[r2SCAN] sodium aluminate in I-42d, fixed NaGaO2 cell: static k value = 8.7
[DD-PBE0] Mg2Cd3S5 in R-3m: calculated band gap Eg = 2.09 eV
[HSE06+D3(BJ)] AsOS2Sb in Cmc2_1 (remark: doubtful: it includes the strain energy of another functional's geometry): excess enthalpy over a mechanical mixture of Cmc21 As2OS2 and Cmc21 Sb2OS2 = 8.795 meV/atom
[rVV10] S2Se4Ti3 in P3m1, (0001) plane strained biaxially by +1%: mean density of states in a window of roughly ±0.2 eV centred on EF = 0.286 states/eV per atom, strain energy = 1.676 meV/atom, average in-plane stress (tensile positive) = 1.224 GPa
[PET-OMat-S (machine-learned potential)] Ag2BaSe2 in I4_1/amd: cell volume per atom = 30.7 Å³/atom
[r2SCAN] AlB4N5 in R3m: unit cell dimension a = 2.672 Å, lattice parameter c = 32.86 Å, volumetric mass density = 3.440 g/cm^3, ⟨dNN⟩ = 1.569 Å, minimum first-shell coordination distance d_min of B = 1.527 Å, maximum first-shell bond length around boron = 1.632 Å
[vdW-DF-cx] AlBO4Zn in I-4, (001) plane strained biaxially by -1.6%: cell volume per atom = 10.1 Å³/atom
[B1WC] Ba4OP2 in Cmce: calculated band gap Eg = 1.70 eV
[HSE03] In3Ir2TiZr2 in Amm2: calculated band gap Eg = 0.00 eV
[PBEsol] InNiPdZn in F-43m: lowest optical phonon frequency at Γ (imaginary shown as negative) = 125.5 cm^-1
[HSE06] Cs3AgMoWO8 in P3m1, on the lattice of Cs3NaMoWO8: calculated minimum direct band gap = 5.524 eV
[HSE06] GaAl2PAs2 in I-4m2, +2.4% biaxial strain in the (001) plane: calculated minimum direct band gap = 1.890 eV